InGaZnO4 with an amorphous structure, O atom (of a hydroxyl; neighbours Zn at 2.04 Å (which has 5 O), Ga at 2.17 Å (6 O), In at 2.32 Å (6 O); H at 0.986 Å; 0.99 Å from the defect) at interstitial H (charge +1; as a hydroxyl; nearest metals Zn at 2.2 Å, In at 2.6 Å, Ga at 2.7 Å, In at 2.8 Å and Ga at 2.9 Å), smeared by 1 eV, energy axis anchored to the peak position measured for ZnO by r²SCAN with a full core hole (remark: such values missed their lab check; a learned potential made the glass) -> oxygen K-edge photoabsorption onset (defined by σ reaching 0.25 Mb) 533.64 eV, center of gravity of the O K-edge absorption from 528 to 548 eV 539.13 eV, O K-edge XAS peak position (1st of 2 peaks) 536.9 eV, hν at the 2nd of 2 O K-edge absorption maxima 539.8 eV